[rev-vdW-DF2] Si(CH3)3* → Si(CH3)2* + CH3* on Ru(0001) (remark: not checked against measurements): energy of reaction with all species adsorbed separately = -0.53 eV
[r²SCAN+rVV10] clean Mo(110), reaction benzotriazole → C6H4N3* + H* (by N-H scission), 1.12 nm² supercell (remark: not checked against measurements): reaction energy from the separated reactants to the adsorbed products, with the surface annealed = -4.82 eV